Simulation summary

## H₂ adsorbed on CsCl-type RuSi(110), Ru/Si termination, Cl precoverage 8.2 nm⁻², slab cell with a surface area of 0.97 nm²
rev-vdW-DF2 results
remark: the layer rearranges into a higher form than its reference, and a lower one may exist; the layer has a lower arrangement that the search missed; the search may have missed a lower arrangement of the layer
q_Bader(ads): 0.06 e
work function shift upon adsorption: -0.08 eV
highest harmonic vibrational frequency of the adsorbate: 2886 1/cm

## Ru(0001), with a quarter layer of O in hcp hollows (2×2), band of the rock of CH3 bonded to three Ru (the higher in wavenumber of 2 such; one mode per cell) at the reacting site after the step AlMe3 → AlMe2* + Me*, 1.0 nm² per periodic cell
rev-vdW-DF2 results
remark: not checked against measurements; the product may have lower forms
infrared intensity per cell for polarization perpendicular to the surface: 0.2 km/mol

## hydroxylated monoclinic HfO2(-111), with 2.3 terminal OH and 2.3 bridging OH per nm², band of the bend of OH bonded to two Hf (mixed with the antisymmetric Hf-O stretch of O bonded to two Hf; the 4th highest in wavenumber of 4 such; one mode per cell) at the reacting site after the step O-H* + Hf(OMe)4 → O-Hf(OMe)3* + MeOH, 1.3 nm² cell
r2SCAN+rVV10 results
remark: not checked against measurements; the product may have lower forms
infrared intensity per cell for polarization perpendicular to the surface: 66 km/mol

## bare monoclinic ZrO₂(-111), reaction WF5* → WF4* + F* (further dissociation; following WF6 → WF5* + F*; the grafted W is bonded to two O of the surface), in-plane supercell area 1.33 nm²
rev-vdW-DF2//r2SCAN+rVV10 results
remark: not checked against measurements
reaction energy ΔE: -0.10 eV
ΔEr to the product at the lowest-energy site found: -0.82 eV

## alpha-quartz SiO2 [P3221], Ge on Si's site next to Zr on Si's site, net spin 0 μB at charge 0 and 1 μB at charge -1
hybrid DFT (HSE06) results
remark: the same atoms are lower as another defect; the pair isn't bound at some charges; such values missed their lab check
reorganization energy in charge state 0, from the optimized geometry of charge state -1: 3.12 eV

## SiH₂CH₃ adsorbate on a tetragonal WSi₂(112) slab with Si termination and a pre-existing W adlayer of 18.5 atoms nm⁻², slab cell with a surface area of 1.24 nm²
RPBE//rev-vdW-DF2 results
remark: the same calculation in rev-vdW-DF2 missed its lab check on clean surfaces; an adsorbed state may be short-lived; the layer is metastable
E_form (ref. CH₄(g), SiH₄(g), H₂(g)): -2.11 eV

## ordered Hf₀.₅Zr₀.₅O₂ [Pc, monoclinic], substitutional Rh impurity at the Hf site, polar orthorhombic phase, Hf and Zr in alternate (001) planes, charge -2, spin 1/2, about C1 symmetry, nucleus: O with 2 Zr at 2.14 to 2.22 Å, 1 Rh at 2.15 Å and 1 Hf at 2.22 Å, 2.15 Å from the atom with the most spin
PBEsol on HSE06 geometries results
a_iso(¹⁷O): -8.94 MHz
¹⁷O anisotropic HFCC A_aniso (A∥ = A_iso + 2A_aniso): -1.70 MHz
¹⁷O quadrupole coupling constant: -2.17 MHz
N↑ − N↓ in the atom's Voronoi cell: 0.009 electrons

## clean m-WO₃(001), etch step NF3(g) → F (on 1 W) + NF2 (on 1 O) (NF3 breaking its N-F bond), 1.08 nm² slab cell
transition-state theory on ωB97M-V//r2SCAN+rVV10 results
remark: not checked against measurements
log10 r (r in s⁻¹ per free site) from the gas phase at 1 Torr, 25 °C: -14.6
log10 r (r in s⁻¹ per free site) from the gas phase at 1 Torr, 250 °C: -7.8
log10 r (r in s⁻¹ per free site) from the gas phase at 1 Torr, 600 °C: -4.0
base-10 logarithm of the forward rate constant in s⁻¹ at 25 °C, with the adsorbed state as the initial state: -10.1
base-10 logarithm of the forward rate constant in s⁻¹ at 250 °C, with the adsorbed state as the initial state: -0.4
base-10 logarithm of the forward rate constant in s⁻¹ at 600 °C, with the adsorbed state as the initial state: 4.7